Computed values

Formula; Space group; System; Functional; Remark; Result
CaNi2Cu4; I4/mmm; (100) surface, 9.3 Å film; GGA-PBEsol; -; surface energy 1.59 J/m²
In4Al3P5Sb2; Cm; neutral Al vacancy (site 3 of 3), 42-atom cell; LDA; -; calculated E_LUMO − E_HOMO 0.000 eV
Ca1 P4 Sr2; Cc; neutral Ca vacancy defect (VCa), relative to the pure elements, supercell of 28 atoms; MACE-MPA-0+D3(BJ) (machine-learned potential); -; defect formation energy 3.40 eV
KCrSeTe; R3m; (11-20) surface, 5.9 Å film; GGA-PBEsol; -; ionisation energy 3.48 eV
MnAu3; I4/mmm; (100) surface, 4.0 Å film; GGA-PBEsol; -; surface energy 1.35 J/m²
Fe1 Ir6 Pt1; P4/mmm; -; HSE; -; "density of electronic states g(E) within roughly 0.4 eV on either side of the Fermi level 0.720 states/eV per atom; degree of spin polarisation around E_F 5.57 %; maximum local spin moment 3.657 μB"
Hf6 Sb2 V1; P-62m; -; GGA-PBEsol; -; "stiffness matrix element C33 160.0 GPa; stiffness matrix element C44 83.45 GPa; highest Γ-point phonon frequency of the simulation cell 291.5 1/cm; Poisson's ratio ν_H in the Hill approximation 0.335; longitudinal wave speed c_L in a polycrystal 3.857 km/s; S-wave velocity of the polycrystalline material 1.922 km/s"
Cl6 In1 Rb1 Sn1(11-20); P312; 3.5 Å thick layer; HSE; -; E_vac − E_CBM 3.51 eV
Ti3FeRh2; P4/mmm; -; MACE-MPA-0 (machine-learned potential); -; "VRH shear modulus G 48.32 GPa; modulus of elasticity (Hill average) 132.4 GPa; stiffness matrix element C11 229.9 GPa; stiffness matrix element C12 111.5 GPa; stiffness matrix element C13 157.9 GPa; stiffness matrix element C33 233.5 GPa"
Nb5 W2; I4/mmm; -; MS0; -; density of electronic states g(E) within roughly 0.4 eV on either side of the Fermi level 0.972 states/eV per atom
Al2 Au1 Ti1; P4/mmm; -; r²SCAN; -; "lattice parameter a 4.050 Å; length of lattice vector c 3.831 Å"
Hf2SSe3; P21/m; sheet, 1 layer; r2SCAN+D3(BJ); -; E_vac − E_CBM 4.93 eV
Ca1 Ni8; I4/mmm; -; HSE03; -; maximum local spin moment 0.810 μB
Al1 W3; Pm-3n; Cd at the Al position (CdAl), 1 of 8 replaced; BEEF-vdW; doubtful: it includes the strain energy of another functional's geometry; substitutional energy 2.63 eV
As1 C2 Hf4 Te1(11-20); P-6m2; 6.9 Å thick layer; GGA-PBEsol; -; density of electronic states g(E) within roughly 0.2 eV on either side of the Fermi level 0.476 states/eV per atom
Al2 Sc3 Zn4(001); C2/m; 7.3 Å thick layer; GGA-PBEsol; -; work function Φ 3.92 eV
bcc In; -; -; GGA-PBEsol; -; density of electronic states g(E) within roughly 0.4 eV on either side of the Fermi level 0.493 states/eV per atom
Sr3Sn2GeF18; R32; -; BLYP+D3(BJ); doubtful: it includes the strain energy of another functional's geometry; mixing energy relative to SrSnF6 and SrGeF6 in the P312 structure 0.484 meV per atom
Mn2 Pd4 Sb1 Sn1; R-3m; Co at the Mn position (CoMn), 1 of 8 replaced; r2SCAN+rVV10; -; substitutional energy 1.37 eV
Sr2CoWO6; P21/c; V substituting for W, 1 in 4; WC; -; "total magnetization of the cell 13 μB; maximum local spin moment 2.671 μB"
Cd1 Pb1 Se2; C2/m; Li at the Pb position (LiPb) (site 1 of 2), 1 of 12 replaced; rev-vdW-DF2; -; "calculated widest band gap in the vicinity of the Fermi level 0.344 eV; calculated E_LUMO − E_HOMO 0.000 eV"
Ta2Nb2TiC5; R3m; -; HSE; -; density of electronic states g(E) within roughly 0.4 eV on either side of the Fermi level 0.271 states/eV per atom
zircon-type BiVO4(100); -; 7.3 Å thick layer; SG4; -; E_vac − E_CBM 4.12 eV
Bi4 Sb2 Se1 Te8; Cm; two-dimensional structure, 1-layer; SevenNet-0+D3(BJ) (machine-learned potential); -; cleavage energy E_cl 0.43 J/m²
Co3Ag; P-6m2; -; EAM (force field); without LO-TO splitting; highest Γ-point phonon frequency 296 1/cm
F2 Rb1; I4/mmm; Cl at the F position (ClF), 1 of 16 replaced; HSE; -; density of electronic states g(E) within roughly 0.4 eV on either side of the Fermi level 0.763 states/eV per atom
Ta1 W6(10-10); R-3; 10.3 Å thick layer; GGA-PBEsol; -; surface energy 3.73 J/m²
SrPtAl2Si; I4mm; -; GGA-PBEsol; -; cell volume per atom 19.3 Å3/atom
Pd1 Si2 Y3 Zn3; P31m; neutral Zn vacancy defect (VZn), simulation box of 27 atoms; GGA-PBEsol; -; density of electronic states g(E) within roughly 0.4 eV on either side of the Fermi level 0.435 states/eV per atom
In5 Mg1 Se8; I-4m2; neutral C interstitial defect (C_i), simulation box of 28 atoms; HISS; -; density of electronic states g(E) within roughly 0.4 eV on either side of the Fermi level 0.065 states/eV per atom
Mn2Pt5Zn; -; (100) film, about 8 Å thick ({110} on the underlying cubic axes), with Cr for the outermost Mn; HSE; -; work function Φ 4.70 eV
NiCuZnAl; P4mm; Sn substituting for Al, 1 in 8; MS1; doubtful: it includes the strain energy of another functional's geometry; substitutional energy 1.41 eV